DFT results

Calculations on vanadium substituting for Nb in NbC (Fm-3m) with PBEsol on r²SCAN geometries yield a magnetic moment on the V atom of 0 μB.